First-principles data

* In$_{2}$Ga$_{2}$PSb$_{3}$ (P3m1, #156): HSE06 calculated energy gap between occupied and unoccupied states 0.095 eV